Q: What does HSE06 give for the (010) face of In2AlSb3 in No. 44 (d_slab = 20.3 Å)?
A: The avg. NN distance rNN is 2.727 Å, the film thickness (nucleus to nucleus) is 18.52 Å and the separation of the closest pair of atoms is 2.665 Å.